{"compound": "rhombohedral bismuth iodide", "system": "electrons as charge carriers", "method": "HSE06 + SOC", "highest power factor over relaxation time (300 K) [×10¹⁰ W/(m K² s)]": 6.0, "highest power factor over relaxation time (600 K) [×10¹⁰ W/(m K² s)]": 14, "highest power factor over relaxation time (900 K) [×10¹⁰ W/(m K² s)]": 19}
{"compound": "tetragonal sodium octafluoroprotactinate (Na₃PaF₈)", "space_group": "I4/mmm", "system": "electrons as charge carriers", "method": "HSE06 + SOC", "remark": "The electrons are so heavy that they may hop rather than move in bands, which the calculation assumes", "highest power factor over relaxation time (300 K) [×10¹⁰ W/(m K² s)]": 1.1, "highest power factor over relaxation time (600 K) [×10¹⁰ W/(m K² s)]": 0.58, "highest power factor over relaxation time (900 K) [×10¹⁰ W/(m K² s)]": 0.39}